ZnSrLiF6 (P312), (11-20) slab, slab thickness = 10.3 Å
functional: DFT (r2SCAN)
DOS near EF (about ±0.2 eV): 0.919 states/eV per atom

Ga2Ni5Pt2 (C2/m), (001) slab, slab thickness = 11.0 Å
functional: WC
DOS near EF (about ±0.2 eV): 1.443 states/eV per atom

Ba2Sr8Mg (C2/m), (100) surface, 8.3 Å film
functional: HSE12s
DOS near EF (about ±0.2 eV): 1.304 states/eV per atom

Cu5Ag2 (R-3m), (0001) slab, slab thickness = 14.8 Å
functional: vdW-DF2
DOS near EF (about ±0.2 eV): 0.290 states/eV per atom

Al5AgNi4 (P4/mmm), (110) slab, slab thickness = 8.1 Å
functional: r2SCAN+rVV10
DOS near EF (about ±0.2 eV): 0.450 states/eV per atom

PtB (P-3m1), (11-20) slab, slab thickness = 7.7 Å
functional: r2SCAN+SOC
DOS near EF (about ±0.2 eV): 0.262 states/eV per atom

MnNb4Ta3 (P4/mmm)
functional: HISS
remark: doubtful: the cells may be in different spin or electronic states, so their differences needn't come from the stated change
DOS near EF (about ±0.2 eV): 0.893 states/eV per atom

fcc NpH2, (111) slab, slab thickness = 11.8 Å
functional: DFT (r2SCAN)
remark: not the ground state
DOS near EF (about ±0.2 eV): 0.837 states/eV per atom
electron spin polarization in an energy window around EF: 62.99 %
largest local magnetic moment (spin contribution): 3.230 μB

BaRu2BP (I4mm)
functional: hybrid DFT (HSE06)
DOS near EF (about ±0.2 eV): 0.163 states/eV per atom

PtMg4Si2 (R-3m), (11-20) slab, slab thickness = 6.6 Å
functional: optB88-vdW
DOS near EF (about ±0.2 eV): 0.400 states/eV per atom

In3ZrHf2, (010)-oriented film, approximately 13 Å in thickness, {110}-oriented in the parent tetragonal frame, cadmium in place of the outermost indium
functional: rMS-RPBEl
DOS near EF (about ±0.2 eV): 0.857 states/eV per atom

PtSc6Se2 (P-62m), (10-10) slab, slab thickness = 6.5 Å
functional: hybrid DFT (HSE06)
DOS near EF (about ±0.2 eV): 0.880 states/eV per atom

GaPd2Y2 (P4/mbm)
functional: DFT (PBEsol)
remark: doubtful
DOS near EF (about ±0.2 eV): 0.525 states/eV per atom

Au3Yb (Pmmn), (100) slab, slab thickness = 4.9 Å
functional: DFT (r2SCAN)
remark: doubtful
DOS near EF (about ±0.2 eV): 3.463 states/eV per atom

In2CuPd3 (P4/mmm), (110) slab, slab thickness = 4.6 Å
functional: DFT (PBEsol)
DOS near EF (about ±0.2 eV): 0.453 states/eV per atom

ZrHfN (P3m1), (11-20) slab, slab thickness = 11.3 Å
functional: hybrid DFT (HSE06)
DOS near EF (about ±0.2 eV): 0.488 states/eV per atom

RuO2 (P4_2/mnm), (100) slab, slab thickness = 8.9 Å
functional: DFT (LDA)
DOS near EF (about ±0.2 eV): 0.586 states/eV per atom

BaPd2Al (Pmmn)
functional: DFT (LDA)
DOS near EF (about ±0.2 eV): 0.384 states/eV per atom

BiMg8 (I4/mmm), (100) slab, slab thickness = 14.6 Å
functional: r2SCAN+SOC
DOS near EF (about ±0.2 eV): 0.390 states/eV per atom

AuSrP (I-4m2), (100) slab, slab thickness = 8.6 Å
functional: TASK
DOS near EF (about ±0.2 eV): 0.158 states/eV per atom

CuRu2O6 (P4_2/mnm), (100) slab, slab thickness = 9.0 Å
functional: BEEF-vdW
DOS near EF (about ±0.2 eV): 0.603 states/eV per atom

Al2Pt3Sc (P6_3/mmc), (10-10) slab, slab thickness = 11.1 Å
functional: GAM
DOS near EF (about ±0.2 eV): 0.549 states/eV per atom

V4Ru4Ir5 (I4/m), (101) surface, 10.5 Å film
functional: hybrid DFT (HSE06)
DOS near EF (about ±0.2 eV): 0.609 states/eV per atom

Fe2Sb3 (R-3c), (10-11) slab, slab thickness = 10.4 Å
functional: hybrid DFT (HSE06)
DOS near EF (about ±0.2 eV): 0.238 states/eV per atom
electron spin polarization in an energy window around EF: 25.21 %
largest local magnetic moment (spin contribution): 2.988 μB

ZnNi3Sc2 (P6_3/mmc), (10-10) slab, slab thickness = 4.3 Å
functional: DFT (r2SCAN)
DOS near EF (about ±0.2 eV): 0.678 states/eV per atom

NiPtFe2 (I-4m2), (100) slab, slab thickness = 7.3 Å
functional: TM
DOS near EF (about ±0.2 eV): 0.835 states/eV per atom
electron spin polarization in an energy window around EF: -56.15 %
largest local magnetic moment (spin contribution): 3.031 μB

Ga2Pt4HfY (P-6m2), (11-20) slab, slab thickness = 8.6 Å
functional: DFT (r2SCAN)
DOS near EF (about ±0.2 eV): 0.564 states/eV per atom

VCaGe3 (P6_3/mmc)
functional: DFT (PBEsol)
DOS near EF (about ±0.2 eV): 0.395 states/eV per atom

Ni8Mo (I4/mmm)
functional: AM05
DOS near EF (about ±0.2 eV): 1.271 states/eV per atom

CuAgSr (P-6m2)
functional: DFT (r2SCAN)
DOS near EF (about ±0.2 eV): 0.357 states/eV per atom
Fermi-surface average of vF: 7.739 10⁵ m/s

TiMo2SiC4 (P3m1)
functional: DFT (PBEsol)
DOS near EF (about ±0.2 eV): 0.260 states/eV per atom
arithmetic mean of the Voigt and Reuss shear moduli: 56.05 GPa
E_VRH: 154.4 GPa
elastic stiffness coefficient c11: 300.6 GPa
elastic stiffness coefficient c12: 189.3 GPa
elastic stiffness coefficient c13: 175.4 GPa

Sn2Te2Se (R-3m)
functional: DFT (LDA)
DOS near EF (about ±0.2 eV): 0.407 states/eV per atom